Task: estimate the DFT (LDA) result for Hf3S4SeTe (P3m1).
Answer: density of states within about 0.2 eV of the Fermi energy 0.186 states/eV per atom

Q: What does DFT-HSE06 give for AuBa4Rh2Zn (P-6m2)?
A: The density of states within about 0.2 eV of the Fermi energy is 0.628 states/eV per atom.